{"formula": "amorphous In-Ga oxide (In:Ga = 1:2)", "case": "Ga atom (bonded to 4 O; to 5 O without the defect; 2.13 Å from the defect) at an O vacancy (charge +2; the missing O was bonded to 3 Ga; nearest metals Ga at 2.0 Å, Ga at 2.1 Å, Ga at 2.2 Å, In at 3.2 Å and Ga at 3.7 Å)", "xc": "r2SCAN", "remark": "not checked against measurements; a learned potential made the glass; includes a lasting rearrangement of the glass; without the cell's charged background, about 0.2 eV higher per unit of positive charge; with the core hole its sign may differ", "initial-state gallium 1s core-electron binding energy minus its mean value in the film without defects [eV]": 0.47, "ΔEB(Ga 1s, initial state) with respect to the same site in the defect-free cell [eV]": 0.60}
{"formula": "amorphous InGaO_x (In/Ga = 1/5)", "case": "Ga atom (neighbours O at 1.81, 1.87 and 1.88 Å; H at 1.62 Å; nearest metal Ga at 3.09 Å; 1.62 Å from the defect) at an O vacancy holding two H (charge +2; as one H on metal and a hydroxyl; the missing O was bonded to 1 In and 2 Ga; nearest metals Ga at 1.8 Å, Ga at 1.9 Å, In at 2.5 Å, Ga at 3.2 Å and Ga at 3.6 Å)", "xc": "r2SCAN", "remark": "not checked against measurements; a learned potential made the glass; without the cell's charged background, about 0.2 eV higher per unit of positive charge; with the core hole its sign may differ", "initial-state gallium 1s core-electron binding energy minus its mean value in the film without defects [eV]": 0.75, "ΔEB(Ga 1s, initial state) with respect to the same site in the defect-free cell [eV]": 1.20}
{"formula": "amorphous GaZnO_x (Ga/Zn = 5/1)", "case": "Ga atom (bonded to 4 O; 3.85 Å from the defect) at an O vacancy holding one H (charge +1; as H on metal; the missing O was bonded to 2 Ga and 1 Zn; nearest metals Ga at 2.0 Å, Ga at 2.0 Å, Zn at 2.6 Å, Ga at 3.1 Å and Ga at 3.3 Å)", "xc": "r2SCAN", "remark": "not checked against measurements; a learned potential made the glass; without the cell's charged background, about 0.2 eV higher per unit of positive charge; with the core hole its sign may differ", "initial-state gallium 1s core-electron binding energy minus its mean value in the film without defects [eV]": 0.16, "ΔEB(Ga 1s, initial state) with respect to the same site in the defect-free cell [eV]": -0.01}
{"formula": "amorphous GaZnO_x (Ga/Zn = 2/1)", "case": "Ga atom (bonded to 4 O; 3.66 Å from the defect) at an O vacancy (charge 0; the missing O was bonded to 2 Ga and 1 Zn; nearest metals Ga at 1.4 Å, Ga at 1.5 Å, Zn at 2.1 Å, Zn at 3.1 Å and Ga at 3.1 Å)", "xc": "r2SCAN", "remark": "not checked against measurements; a learned potential made the glass; with the core hole its sign may differ", "initial-state gallium 1s core-electron binding energy minus its mean value in the film without defects [eV]": 0.17, "ΔEB(Ga 1s, initial state) with respect to the same site in the defect-free cell [eV]": -0.04}